| Crystal | Symmetry | Case | Method | Result |
|---|---|---|---|---|
| Ca2MgCo2 | Immm | - | BEEF-vdW | density of states within about 0.2 eV of the Fermi level 0.879 states/eV per atom; spin polarisation near the Fermi level -45.69 %; largest spin moment on one atom 1.090 μB |
| MnWCo<sub>3</sub> | Cc | - | GAM | density of states within about 0.2 eV of the Fermi level 0.980 states/eV per atom; spin polarisation near the Fermi level -32.52 %; largest spin moment on one atom 3.024 μB |
| Au<sub>3</sub>Mg | I4/mmm | - | BEEF-vdW | density of states within about 0.2 eV of the Fermi level 0.297 states/eV per atom; mean Fermi velocity 12.34 10⁵ m/s |
| Cu<sub>2</sub>GeO<sub>3</sub> | Imm2 | - | r2SCAN+D3(BJ)-ATM | density of states within about 0.2 eV of the Fermi level 0.097 states/eV per atom |
| Zr4Ga2S | C2/m | - | LDA | density of states within about 0.2 eV of the Fermi level 0.771 states/eV per atom |
| vanadium | Pm-3n | - | MS2 | density of states within about 0.2 eV of the Fermi level 1.249 states/eV per atom |
| MnCrAl6 | P4/mmm | - | optB88-vdW+SOC | density of states within about 0.2 eV of the Fermi level 0.267 states/eV per atom; largest spin moment on one atom 1.569 μB; largest orbital moment on one atom, in size 0.010 μB |
| W<sub>3</sub>Sn | Pm-3n | - | r2SCAN+SOC | density of states within about 0.2 eV of the Fermi level 0.515 states/eV per atom |
| La<sub>2</sub>O<sub>2</sub>Cl<sub>5</sub> | Cmmm | - | HSE06 | density of states within about 0.2 eV of the Fermi level 0.203 states/eV per atom |
| ScMnC<sub>2</sub> | P4/nmm | - | HSE06 | density of states within about 0.2 eV of the Fermi level 0.299 states/eV per atom; spin polarisation near the Fermi level -27.01 %; largest spin moment on one atom 3.388 μB |
| Fe5PtPdNi3 | Amm2 | - | WC | density of states within about 0.2 eV of the Fermi level 0.589 states/eV per atom; spin polarisation near the Fermi level -48.30 %; largest spin moment on one atom 2.775 μB |
| Mn2Rh3Sb | P-3m1 | -1.5% biaxial strain in the (0001) plane | mBEEF | density of states within about 0.2 eV of the Fermi level 0.292 states/eV per atom; spin polarisation near the Fermi level 52.03 %; largest spin moment on one atom 4.012 μB |
| ordered Cu<sub>4</sub>Sn<sub>0.5</sub>Ge<sub>0.5</sub> | P422 | uniaxial strain ε = +1% along [110] | r2SCAN | density of states within about 0.2 eV of the Fermi level 0.236 states/eV per atom; energy relative to the unstrained cell 0.408 meV/atom; uniaxial stress, positive in tension 1.117 GPa |
| Hf6InGaN | P3m1 | - | vdW-DF-C09 | density of states within about 0.2 eV of the Fermi level 0.957 states/eV per atom |
| PdNi<sub>2</sub>B | Cmcm | +1% equibiaxial strain in (001) | SCAN | density of states within about 0.2 eV of the Fermi level 0.618 states/eV per atom |
| Pt<sub>3</sub>Cu<sub>5</sub> | P4mm | - | WC | density of states within about 0.2 eV of the Fermi level 0.570 states/eV per atom |